DFT results

Formula	Space group	System	Method	Remark	Result
cubic Ag3TaTe4(110) surface	P-43m, No. 215	terminated by a half layer of Ag2Te2 over AgTaTe2, from the bulk band edges	r2SCAN+rVV10	-	ionization energy 4.57 eV
IrIn3	P42/mnm	(111) surface, ending in In over 2 In and, on the other side, ending in 2 In over Ir	r2SCAN	-	mean surface energy 0.75 J/m²; mean tensile surface stress averaged over directions 1.9 N/m
tetragonal MgRuSn4(110) surface	I4/mcm, No. 140	terminated by Sn over MgRu	r2SCAN	-	work function 4.12 eV
YCuAl	P-62m	(10-10) surface, ending in Y over Cu	r2SCAN	-	work function 3.09 eV
L21 Co2MnSi	-	dilute Ir impurity	r2SCAN	it replaces Co; with a chemical potential of -0.57 eV for the replaced atom	heat of solution from its element -0.72 eV
GeSiS3	P21/c	self-trapped electron	r2SCAN+rVV10	-	trapping energy 0.08 eV; level below conduction band 1.54 eV; distortion energy 1.46 eV
Pt(Te0.24S0.76)2	P-3m1, No. 164	random substitutional alloy	r2SCAN+rVV10	-	mixing energy 43.7 meV/atom; interaction parameter 0.359 eV per shared site; density 7.97 g/cm³; volume above Vegard's law 5.4 %
MgZnSe2	Pna21	Mg vacancy, in the growth that favours it most	r2SCAN+rVV10 with HSE06 band edges	-	formation energy with Fermi level at valence band top (charge +2) 1.03 eV; formation energy with Fermi level at valence band top (charge -1) 2.92 eV; formation energy with Fermi level at valence band top (charge -2) 4.49 eV
trigonal Sr3Mg2Cu2As4	P-3m1, No. 164	lithium atom occupying a strontium lattice site, multiplicity 2, Wyckoff letter c, fractional position 0, 0, 0.27	HSE06	-	transition level above valence band (0/-1) 0.02 eV; transition level below conduction band (0/-1) 0.98 eV
tetragonal Hf5Te4	I4/m, No. 87	dilute Cu impurity	r2SCAN	it replaces Hf	heat of solution at saturation 0.87 eV; change of volume -7.6 Å³ per solute atom
orthorhombic YPdAu2(001) surface	Pmmn, No. 59	terminated by 2 Au over Pd	r2SCAN	-	work function 4.45 eV
pyrochlore Sc2Si2O7	Fd-3m, No. 227	silicon-on-scandium antisite, under the most favorable growth conditions for the defect	r2SCAN with HSE06 band edges	-	formation energy with Fermi level at valence band top (charge +1) -1.52 eV; formation energy with Fermi level at valence band top (charge 0) 2.78 eV; formation energy with Fermi level at valence band top (charge -1) 8.18 eV
orthorhombic Ti5CN4(010) surface	Immm, No. 71	terminated by Ti5CN4 over Ti5CN4	r2SCAN	-	work function 2.97 eV
tetragonal CdBeS2	I-42d, No. 122	cadmium-on-sulfur antisite	r2SCAN with HSE06 band edges	-	unpaired electrons (charge +2) 0.00; unpaired electrons (charge +1) 1; unpaired electrons (charge 0) 0.00; unpaired electrons (charge -1) 1; unpaired electrons (charge -2) 0.00
Ca3Al2O6	I4/mmm	(101) surface, ending in AlO over O	r2SCAN	-	surface energy 1.06 J/m²
corundum (Al2O3)	-	oxygen vacancy complexed with a hydrogen interstitial	PBE0	the atom fills the vacancy	transition level above valence band (+3/+1) 2.39 eV; transition level above valence band (+1/-1) 7.35 eV
monoclinic AgZn2GaSe4(001) surface	Pm, No. 6	terminated by AgSe over GaSe	r2SCAN	-	work function 4.92 eV
c-Si	-	substitutional boron atom complexed with a substitutional selenium atom	HSE06	-	binding energy (positive if they attract) (Fermi level at the valence band's top) 0.72 eV; binding energy (positive if they attract) (Fermi level at mid-gap) 0.68 eV; binding energy (positive if they attract) (Fermi level at the conduction band's bottom) 0.14 eV; binding energy (positive if they attract) (between neutral defects) 1.28 eV
zinc-blende GaAs	F-43m	Mg on Ga's site next to O on As's site	HSE06	the host may rearrange around O_As(-1)	binding energy (positive if they attract) (Mg_Ga(-1) + O_As(-1) → Mg_Ga–O_As(-2)) 0.81 eV
orthorhombic SrMgPt(100) surface	Pnma, No. 62	terminated by Sr over Mg	r2SCAN	-	tensile surface stress averaged over directions 1.5 N/m
cubic Zn3BeSe4	P-43m, No. 215	hydrogen interstitial	DD-RSH-CAM	-	transition level above valence band (+1/-1) 1.92 eV; transition level below conduction band (+1/-1) 1.68 eV
luzonite-type InGa3P4	P-43m	(100) surface, ending in half a plane of Ga over 2 P, from the bulk band edges	HSE06	-	electron affinity 3.28 eV
tetragonal K2PtBr4(111) surface	P4/mmm, No. 123	terminated by Br over K2PtBr2	r2SCAN+rVV10	-	surface energy 0.21 J/m²
ThNF	R-3m	interstitial Th	r2SCAN with HSE06 band edges	further charges may be stable	zero phonon line (electron capture at charge +3) 1.82 eV; relaxation energy (electron capture at charge +3) 0.45 eV; mean phonon energy (electron capture at charge +3) 55 meV; lower bound on the Huang Rhys factor (electron capture at charge +3) 8.1; classical barrier to nonradiative capture (electron capture at charge +3) 1.06 eV; emission peak if radiative (electron capture at charge +3) 1.37 eV
ZnTe0.489Se0.511	F-43m	random alloy	r2SCAN+rVV10	-	volume 25.1 Å³ per atom
triclinic Re2TeSeS2	P-1, No. 2	-	r2SCAN+rVV10	-	exfoliation energy 20.9 meV/Å²; exfoliation energy 69 meV/atom; layer ionisation energy 5.43 eV; layer electron affinity 4.42 eV
triclinic Ge4Se3S	P-1, No. 2	zirconium atom occupying a germanium lattice site, 2i position, fractional coordinates 0.24, 0.62, 0.62	r2SCAN+rVV10 with HSE06 band edges	further charges may be stable	transition level above valence band (+2/+1) 0.55 eV; transition level below conduction band (+2/+1) 0.90 eV
Ti0.367Zr0.633S3	P21/m, No. 11	random substitutional alloy	r2SCAN+rVV10	-	formation energy -1.33 eV per atom
rhombohedral Y4MgAg2Zn(0001) surface	R-3m, No. 166	terminated by a half layer of Mg over Y	r2SCAN	-	outer atoms move out from slab middle (Mg) -0.08 Å
C12H24Br2FeN24O6	P-1	(1-10) surface, ending in O (out of NO2) over H (out of 3 H), H, H (out of 3 H), Br (out of BrO), O (out of BrO), 2 H (out of 3 H), 2 H (out of 3 H), H, NO (out of NO2) and C2N	r2SCAN+rVV10	-	surface energy 0.25 J/m²
HgGa2Se2	R-3m	-	r2SCAN+rVV10	-	theoretical band gap 1.45 eV
CaSi2	I41/amd	(001) surface, ending in half a plane of Si over Si and, on the other side, ending in half a plane of Si over Ca	r2SCAN	-	mean surface energy 1.09 J/m²; mean tensile surface stress averaged over directions 2.2 N/m